Simulation summary

Crystal & System & Method & Remark & Highest overall climb for the wall to pass the defect (easier direction) [eV] & Highest overall climb for the wall to pass the defect (harder direction) [eV] \\
\hline
Gd in place of Hf at the 180° domain wall on (110) in polar orthorhombic (Pca21) Hf0.5Zr0.5O2 & with the tetragonal pattern reversed and the polar layers in register, cations ordered in planes that alternate along c, charge -1, defect at (0, 0, 0) of the non-polar parent's cell, one defect per 74 Å² of wall, wall moving with oxygen crossing the cation plane & r²SCAN+rVV10 & not checked against measurements; depends on the cell's width; uncorrected for its images' field, which can attract the wall & 0.307 & 0.358 \\